Simulation summary

We ran DFT-r2SCAN on ordered Mg2Ga0.5Al0.5 [Amm2] and found that its elastic shear modulus is 26.2 GPa, its E is 66.9 GPa, its Poisson's coefficient ν is 0.28, its ρ is 2.70 g/cm³, its bulk modulus (K) is 49.6 GPa and its universal elastic anisotropy index is 0.03.
We ran DFT-r2SCAN on marcasite-type nickel diantimonide and found that its elastic shear modulus is 48.8 GPa, its E is 125 GPa, its Poisson's coefficient ν is 0.28, its ρ is 7.92 g/cm³, its bulk modulus (K) is 95.9 GPa and its universal elastic anisotropy index is 0.96. In experiments on NiSb2 (Pnnm), the density is 8 g/cm³ (nisbite, calculated from X-ray cell).
When Mg(NO3)2·2H2O [P2_1/c] is calculated with r2SCAN+rVV10, the elastic shear modulus is 18.7 GPa, the E is 45.6 GPa, the Poisson's coefficient ν is 0.22, the ρ is 2.16 g/cm³, the bulk modulus (K) is 26.7 GPa and the universal elastic anisotropy index is 0.78. Measurements on it find a density of 2.0256 g/cm³ (298 K).
When RuRhLa2O8 [P-1] is calculated with DFT-r2SCAN, the elastic shear modulus is 44.7 GPa, the E is 115 GPa, the Poisson's coefficient ν is 0.29, the ρ is 5.97 g/cm³, the bulk modulus (K) is 74.3 GPa and the universal elastic anisotropy index is 2.7.
When GaCaF6 [Fm-3m] is calculated with DFT-r2SCAN, the elastic shear modulus is 15.0 GPa, the E is 41.7 GPa, the Poisson's coefficient ν is 0.38, the ρ is 2.65 g/cm³, the bulk modulus (K) is 60.4 GPa and the universal elastic anisotropy index is 18.
We ran DFT-r2SCAN on Pt2USi2 [P4/nmm] and found that its elastic shear modulus is 57.3 GPa, its E is 154 GPa, its Poisson's coefficient ν is 0.35, its ρ is 13 g/cm³, its bulk modulus (K) is 168 GPa and its universal elastic anisotropy index is 0.57.
When ZnPtSr2 [Amm2] is calculated with DFT-r2SCAN, the elastic shear modulus is 19.3 GPa, the E is 49.5 GPa, the Poisson's coefficient ν is 0.28, the ρ is 6.33 g/cm³, the bulk modulus (K) is 37.5 GPa and the universal elastic anisotropy index is 0.20.
When PtNi4Nb [F-43m] is calculated with DFT-r2SCAN, the elastic shear modulus is 122 GPa, the E is 315 GPa, the Poisson's coefficient ν is 0.29, the ρ is 11.9 g/cm³, the bulk modulus (K) is 249 GPa and the universal elastic anisotropy index is 0.02.
When CaZn2(O2)(PO4)2 [C2/c] is calculated with DFT-r2SCAN, the elastic shear modulus is 17.6 GPa, the E is 47.5 GPa, the Poisson's coefficient ν is 0.35, the ρ is 3.20 g/cm³, the bulk modulus (K) is 51.0 GPa and the universal elastic anisotropy index is 1.3.
When C5H15NO6P2 [P-1] is calculated with r2SCAN+rVV10, the elastic shear modulus is 7.5 GPa, the E is 18.9 GPa, the Poisson's coefficient ν is 0.26, the ρ is 1.69 g/cm³, the bulk modulus (K) is 9.8 GPa and the universal elastic anisotropy index is 3.9.
When yttrium dodecaboride (YB12) [Fm-3m] is calculated with DFT-r2SCAN, the elastic shear modulus is 212 GPa, the E is 482 GPa, the Poisson's coefficient ν is 0.14, the ρ is 3.46 g/cm³, the bulk modulus (K) is 223 GPa and the universal elastic anisotropy index is 0.22. Experiment gives it a density of 3.44 g/cm³ (cubic, theoretical (X-ray) density).
We ran DFT-r2SCAN on PtRuLaGe2 [P4/nmm] and found that its elastic shear modulus is 52.8 GPa, its E is 141 GPa, its Poisson's coefficient ν is 0.33, its ρ is 10.1 g/cm³, its bulk modulus (K) is 140 GPa and its universal elastic anisotropy index is 0.09.
We ran DFT-r2SCAN on VO2F [P1] and found that its elastic shear modulus is 32.7 GPa, its E is 70.7 GPa, its Poisson's coefficient ν is 0.08, its ρ is 3.40 g/cm³, its bulk modulus (K) is 21.0 GPa and its universal elastic anisotropy index is 4.1.
We ran DFT-r2SCAN on Sc2O2Te [I4/mmm] and found that its elastic shear modulus is 45.3 GPa, its E is 118 GPa, its Poisson's coefficient ν is 0.30, its ρ is 5.11 g/cm³, its bulk modulus (K) is 95.8 GPa and its universal elastic anisotropy index is 2.9.
We ran DFT-r2SCAN on BiInPt2Hf2 [I-42d] and found that its elastic shear modulus is 60.8 GPa, its E is 159 GPa, its Poisson's coefficient ν is 0.31, its ρ is 13.5 g/cm³, its bulk modulus (K) is 139 GPa and its universal elastic anisotropy index is 0.07.
When BaAuAl2Si [I4mm] is calculated with DFT-r2SCAN, the elastic shear modulus is 43.5 GPa, the E is 109 GPa, the Poisson's coefficient ν is 0.25, the ρ is 6.34 g/cm³, the bulk modulus (K) is 71.6 GPa and the universal elastic anisotropy index is 0.50.